Calculated properties

SnCSi in Imm2, no. 44, (001) plane strained biaxially by +1.2% by r²SCAN (remark: without LO-TO splitting) → highest phonon wavenumber at q = 0 (without LO–TO splitting) 598 cm^-1